Computed values

ordered Mg0.5Hg0.25Zn0.25Se0.25Te0.75 [Cm, no. 8] was studied in r²SCAN+rVV10+SOC (remark: doubtful: it includes the strain energy of another functional's geometry), where its energy of mixing from Mg3ZnSeTe3 and Hg3ZnSeTe3 in the Cm structure equals 21.82 meV/atom.